[DD-r²SCAN] rutile O2Sn (space group P4_2/mnm), mercury atom occupying a tin lattice site, lowest-energy structure taken separately for each charge (remark: the supercell may bias an open shell's anisotropy; not checked against measurements): lowest principal value of the elastic dipole (positive if it expands the crystal) (charge 0) = 4.6 eV, middle principal value of the elastic dipole (positive if it expands the crystal) (charge 0) = 6.0 eV, highest principal value of the elastic dipole (positive if it expands the crystal) (charge 0) = 8.9 eV
[r²SCAN] diamond cubic Si (space group Fd-3m), Au on Si's site next to Sb on Si's site, in its lowest form at each charge (remark: the spin is unsure): lowest principal value of the elastic dipole (positive if it expands the crystal) (charge 0) = -0.7 eV, middle principal value of the elastic dipole (positive if it expands the crystal) (charge 0) = 12.9 eV, highest principal value of the elastic dipole (positive if it expands the crystal) (charge 0) = 14.0 eV
[r²SCAN] alpha-quartz GeO2, fluorine atom occupying an oxygen lattice site next to an yttrium atom occupying a germanium lattice site, lowest-energy structure taken separately for each charge (remark: not checked against measurements): lowest principal value of the elastic dipole (positive if it expands the crystal) (charge -2, Fermi level at the valence band top) = 0.9 eV, middle principal value of the elastic dipole (positive if it expands the crystal) (charge -2, Fermi level at the valence band top) = 3.6 eV, highest principal value of the elastic dipole (positive if it expands the crystal) (charge -2, Fermi level at the valence band top) = 10.7 eV
[HSE] hexagonal La2O3, hafnium atom occupying a lanthanum lattice site next to interstitial oxygen, lowest-energy structure taken separately for each charge (remark: the supercell may bias an open shell's anisotropy; not checked against measurements): lowest principal value of the elastic dipole (positive if it expands the crystal) (charge +2, Fermi level at the valence band top) = -1.6 eV, middle principal value of the elastic dipole (positive if it expands the crystal) (charge +2, Fermi level at the valence band top) = 3.1 eV, highest principal value of the elastic dipole (positive if it expands the crystal) (charge +2, Fermi level at the valence band top) = 10.5 eV
[r²SCAN] alpha-Al2O3 (space group R-3c), Si on Al's site next to Zr on Al's site, in its lowest form at each charge (remark: not checked against measurements): lowest principal value of the elastic dipole (positive if it expands the crystal) (charge 0) = 22.6 eV, middle principal value of the elastic dipole (positive if it expands the crystal) (charge 0) = 29.8 eV, highest principal value of the elastic dipole (positive if it expands the crystal) (charge 0) = 29.8 eV
[r²SCAN] beta-Ga2O3, beryllium atom occupying a gallium lattice site next to a germanium atom occupying a gallium lattice site, lowest-energy structure taken separately for each charge (remark: not checked against measurements): lowest principal value of the elastic dipole (positive if it expands the crystal) (charge 0) = -11.6 eV, middle principal value of the elastic dipole (positive if it expands the crystal) (charge 0) = -11.0 eV, highest principal value of the elastic dipole (positive if it expands the crystal) (charge 0) = -7.8 eV
[DD-r²SCAN] bixbyite O3Sc2, nitrogen atom occupying an oxygen lattice site next to a zirconium atom occupying a scandium lattice site, lowest-energy structure taken separately for each charge (remark: not checked against measurements): lowest principal value of the elastic dipole (positive if it expands the crystal) (charge -2, Fermi level at the valence band top) = 8.2 eV, middle principal value of the elastic dipole (positive if it expands the crystal) (charge -2, Fermi level at the valence band top) = 11.6 eV, highest principal value of the elastic dipole (positive if it expands the crystal) (charge -2, Fermi level at the valence band top) = 15.1 eV
[HSE] cubic AsGa, nitrogen atom occupying an arsenic lattice site next to a tin atom occupying a gallium lattice site, lowest-energy structure taken separately for each charge: lowest principal value of the elastic dipole (positive if it expands the crystal) (charge -1, Fermi level at the valence band top) = -10.2 eV, middle principal value of the elastic dipole (positive if it expands the crystal) (charge -1, Fermi level at the valence band top) = -10.2 eV, highest principal value of the elastic dipole (positive if it expands the crystal) (charge -1, Fermi level at the valence band top) = 6.3 eV